Simulation summary

HfZr3Si4 (Pm) by DFT-r2SCAN => Hf 5d PDOS at EF (states/eV/Hf atom) 0.32, Zr 4d PDOS at EF (states/eV/Zr atom) 0.34, Si 3p PDOS at EF (states/eV/Si atom) 0.061